{"compound": "Hf4RhAg", "space_group": "P4/mmm", "method": "HSEsol", "mean atomic volume [Å³ per atom]": 19.3}
{"compound": "TaNiSi", "space_group": "F-43m", "system": "-1% biaxial strain in the (001) plane", "method": "TM", "mean atomic volume [Å³ per atom]": 14.6}
{"compound": "Be3HgS2Se2", "space_group": "Fmm2", "method": "PET-MAD-S 1.6 (machine-learned potential)", "mean atomic volume [Å³ per atom]": 18.2}
{"compound": "Mg2HfIn", "space_group": "P4/mmm", "method": "r2SCAN+SOC", "mean atomic volume [Å³ per atom]": 21.0}
{"compound": "Sr4O3", "space_group": "P-43m", "method": "MACE-MPA-0+D3(BJ) (machine-learned potential)", "mean atomic volume [Å³ per atom]": 26.8}
{"compound": "ZrRh3B", "space_group": "Pm-3m", "method": "HSE12s", "mean atomic volume [Å³ per atom]": 13.6}
{"compound": "Be2Cd3STe4", "space_group": "Imm2", "system": "at 2 GPa", "method": "MACE-MPA-0+D3(BJ) (machine-learned potential)", "mean atomic volume [Å³ per atom]": 25.9}
{"compound": "WHfMo2S8", "space_group": "P-6m2", "method": "r2SCAN+D3(BJ)", "mean atomic volume [Å³ per atom]": 18.9}